Calculated properties

| Compound | Symmetry | System | experiment | Functional | Remark | Surface energy per unit area [J m⁻²] |
|---|---|---|---|---|---|---|
| PtPdSe4 | P21/c | (010) surface, 8.9 Å film | - | PBEsol | - | 0.60 |
| (100) NaLaCd4P4 surface | #10 | t_film = 7.0 Å | - | PBE | doubtful: it includes the strain energy of another functional's geometry | 0.41 |
| (100) ordered Cd0.8Zn0.2S0.6Se0.4 surface | #44 | t_film = 6.2 Å | - | PBEsol | - | 0.41 |
| (100) PtCuAl4 surface | #97 | t_film = 12.2 Å | - | PET-MAD-S 1.6 (machine-learned potential) | - | 1.59 |
| (100) K2NiAs2 surface | #63 | t_film = 9.6 Å | - | PBE | doubtful: it includes the strain energy of another functional's geometry | 0.37 |
| CdZnSSe | P3m1 | (11-20) surface, 6.1 Å film | - | MACE-MPA-0 (machine-learned potential) | - | 0.22 |
| (100) ordered In0.4Al0.6P surface | #44 | t_film = 4.0 Å | - | PBE | doubtful: it includes the strain energy of another functional's geometry | 0.61 |
| (10-10) hexagonal close-packed Al surface | - | t_film = 4.9 Å | Al (Fm-3m): mean surface energy 1.12 J/m² | PBEsol | - | 0.90 |
| (010) Fe3CoPtNi surface | #38 | t_film = 7.4 Å | - | PBE | - | 2.26 |
| NbW | Cmmm | (100) surface, 6.4 Å film | - | PBE | doubtful: it includes the strain energy of another functional's geometry | 3.42 |
| low cristobalite (SiO2) | - | (001) surface, t_film = 10.6 Å | SiO2 (amorphous): mean surface energy 0.27 J/m² (surface enthalpy) | r²SCAN | doubtful: it includes the strain energy of another functional's geometry | 2.18 |
| (010) PdAuSn8 surface | #21 | t_film = 5.8 Å | - | SevenNet-0 (machine-learned potential) | - | 0.16 |
| Hf2NbN3 | Immm | (001) surface, 19.0 Å film | - | PBEsol | - | 2.97 |
| (100) ordered PdSn0.5Ge0.5 surface | #31 | t_film = 3.6 Å | - | PBE | doubtful: it includes the strain energy of another functional's geometry | 0.85 |
| (001) body-centered tetragonal In surface | - | t_film = 15.7 Å | In (I4/mmm): mean surface energy 0.6 J/m² | WC | doubtful: it includes the strain energy of another functional's geometry | 0.51 |
| MnCu2 | P-3m1 | (0001) surface, 12.5 Å film | - | r²SCAN | doubtful: it includes the strain energy of another functional's geometry | 1.79 |